AlCu₂ in P-3m1 / EAM (force field) / V/N 13 Å³/atom
Cd₃In₄Mg₄Zn in P-43m / r2SCAN+D4 / V/N 24 Å³/atom